Computed values

r2SCAN+rVV10 predicts that monoclinic Hf0.5Zr0.5O2 (P21/c) alloyed with Sc and Ta at 6.25% and 6.25% of the metal sites, respectively (stress-free, one quasi-random Hf14Zr14Sc2Ta2O64 cell) has a mean Z* of Sc of 3.99 e, a mean Z* of Hf of 5.19 e, a mean Z* of Zr of 5.27 e, a mean Z* of Ta of 6.27 e and a mean Z* of O of -2.61 e. r2SCAN+rVV10 predicts that tetragonal (P42/nmc) HfO2 with Sc on 6.25% of the cation sites and compensating vacancies on 1.56% of the O sites (clamped to the polar phase's (001) plane at -3% biaxial strain, in its own lowest orientation, one quasi-random Hf30Sc2O63 cell) has a mean Z* of Sc of 3.96 e, a mean Z* of Hf of 5.26 e and a mean Z* of O of -2.63 e. r2SCAN+rVV10 predicts that ZrO2 in the tetragonal P42/nmc structure with Sc replacing 6.25% of the cations, charge-balanced by vacancies on 1.56% of the O sites (clamped to the polar phase's (001) plane at +1% biaxial strain, in its own lowest orientation, one quasi-random Zr30Sc2O63 cell) has a mean Z* of Sc of 3.96 e, a mean Z* of Zr of 5.38 e and a mean Z* of O of -2.69 e. r2SCAN+rVV10 predicts that monoclinic (P21/c) ZrO2 with Sc on 12.5% of the cation sites and F on 6.25% of the anion sites (stress-free, one quasi-random Zr28Sc4O60F4 cell) has a mean Z* of Sc of 3.95 e, a mean Z* of Zr of 5.24 e, a mean Z* of O of -2.61 e and a mean Z* of F of -1.52 e.